Calculated properties

[PBEsol on HSE06 bands with spin–orbit coupling] orthorhombic CN (Pnnm), +2.4% biaxial strain parallel to (010): electron mobility at 300 K (mean over directions) = 48.69 cm²/(V s), electron mobility at 300 K (in the strained plane, on average) = 30.95 cm²/(V s), electron mobility at 300 K (normal to the strained plane) = 84.17 cm²/(V s), hole mobility at 300 K (mean over directions) = 878.8 cm²/(V s), hole mobility at 300 K (in the strained plane, on average) = 556.0 cm²/(V s), hole mobility at 300 K (normal to the strained plane) = 1524 cm²/(V s)